DFT results

Crystal  Symmetry  Case  Method  Remark  Result  measured
Sn3PtS4Se4  P3m1  Sb substituting for Sn (site 1 of 3), 1 in 9  SG4  doubtful: it includes the strain energy of another functional's geometry  substitution energy E_sub 0.7 eV  -
FeMn2Si  I4/mmm  neutral Fe-site vacancy, 32-atom cell, from the pure elements  DFT-PBEsol  doubtful  formation energy 1.2 eV  -
AgAu2RhSc4(11-20)  R-3m  9.4 Å film  DFT-HSE06  doubtful: it includes the strain energy of another functional's geometry  surface energy 1.2 J m⁻²  -
GaMn2V  Fm-3m  -  r2SCAN+rVV10  doubtful  magnetic moment per atom 1.1 μB/atom  saturation moment per atom 0.415 μB (L2_1)
Cl2CsFHg(010)  P21/m  11.2 Å film  DFT (LDA)  -  ionisation energy 6.5 eV  -
Cl2Cs2F4Se(101)  I4/m  17.4 Å film  DFT-HSE06  -  electron affinity 2.7 eV  -
Hf2CrIr  P4/mmm  -  MACE-MPA-0 (machine-learned potential)  -  single-crystal elastic constant C44 67.42 GPa; VRH Poisson's ratio 0.312; speed of sound (longitudinal, polycrystalline) 4.067 km/s; v_t (polycrystal) 2.125 km/s; θ_D from elastic constants 274.9 K  -
HfMnO4  P2/c  neutral Mn-site vacancy, 24-atom cell, from the pure elements  revTPSS  not the ground state; doubtful: it includes the strain energy of another functional's geometry  formation energy 9.4 eV  -
La3Al4GaSnO14  C2  -  MACE-MPA-0 (machine-learned potential)  -  formation energy referenced to the P321 phases of La3Ga5SnO14 and La3Al5SnO14 0.079 meV per atom  -
MoIr3  P63/mmc  Y substituting for Ir, 1 in 18  DFT-PBEsol  -  D(E) averaged from about 0.4 eV below to about 0.4 eV above E_F 0.712 states/eV per atom  -
Co3Si  Pm-3m  -  DFT-PBEsol  -  magnetic moment per atom 0.3 μB/atom  -
In3P2Sb  P21  Sn incorporated on the Sb sublattice, 1 in 4  DFT (LDA)  doubtful: it includes the strain energy of another functional's geometry  substitution energy E_sub 0.5 eV  -
BaPtP2  P2/m  Ni substituting for Pt, 1 in 8  DFT-r2SCAN  -  substitution energy E_sub 1.0 eV  -
VW  -  (100) film, about 8 Å thick, with Zr for the outermost V  DFT-PBEsol  -  mean nearest-neighbour distance 2.636 Å; vertical height h between the lowest and highest atoms 6.861 Å; nearest-neighbour separation between a substitutional atom and the host film 2.830 Å  -
SSe2Sr3  Immm  neutral Se-site vacancy, 30-atom cell  B3LYP  -  theoretical largest energy gap near the Fermi level 2.135 eV; theoretical HOMO-LUMO gap 1.379 eV; net spin magnetisation per cell 0.000 μB; maximum local spin moment 0.000 μB  -
NbRb3SSeTe2  Cm  -  MS1  -  average volume per atom 41 A^3/atom  -
BiIn2LaSe4  P2/m  -  DFT-HSE06  -  theoretical band-gap energy 0.5 eV  -
CSi4  C2  Bi incorporated on the Si sublattice (site 4 of 5), 1 in 32  GFN1-xTB (tight binding)  -  theoretical HOMO-LUMO gap 0.000 eV  -
alpha-BiClO3Se  -  neutral F interstitial, 24-atom cell  DFT-HSE06  -  theoretical largest energy gap near the Fermi level 3.338 eV; theoretical HOMO-LUMO gap 1.283 eV; net spin magnetisation per cell 1 μB; maximum local spin moment 0.230 μB  -
Cs2K2OsO4  C2/m  -  MACE-MPA-0 (machine-learned potential)  -  ΔH_f -1.4 eV per atom  -
CuPt5  C2/m  -  DFT-PBEsol  -  ΔH_f -0.1 eV per atom  -
AuIn8Y2  Cmmm  neutral Y-on-In antisite defect (site 3 of 3), 33-atom cell, from the pure elements  DFT-HSE06  doubtful: it includes the strain energy of another functional's geometry  formation energy -0.4 eV  -
Pd12Sc3Zr  P4/mmm  neutral Sc-site vacancy (site 2 of 2), 32-atom cell  DFT-PBEsol  -  D(E) averaged from about 0.4 eV below to about 0.4 eV above E_F 0.728 states/eV per atom  -
MgSc5Ir4  P4/mmm  (110) surface, 6.6 Å film  DFT-r2SCAN  -  work function Φ 3.9 eV  -